Calculated properties

compound & space group & system & method & remark & result \\
\hline
3C-SiC & F-43m & Ag on Si's site, in the growth that favours it most, with chemical potentials relative to the elements of 0 eV for Ag and -0.59 eV for Si & r²SCAN with HSE06 band edges & a lower state may be missing; not converged with the cell's size; not checked against measurements & formation energy in the +1 charge state with the Fermi level at the valence band maximum 5.76 eV \\
tetragonal zirconium oxide & - & ruthenium interstitial ($\mathrm{Ru_{i}}$), in the growth that favours it most, with chemical potentials relative to the elements of 0 eV for Ru & r²SCAN with HSE06 band edges & a lower state may be missing; not checked against measurements & formation energy in the +3 charge state with the Fermi level at the valence band maximum -4.70 eV; formation energy in the +2 charge state with the Fermi level at the valence band maximum -2.44 eV; formation energy in the +1 charge state with the Fermi level at the valence band maximum 1.83 eV; formation energy in the 0 charge state with the Fermi level at the valence band maximum 6.05 eV; formation energy for E$_F$ in the middle of the band gap 3.27 eV \\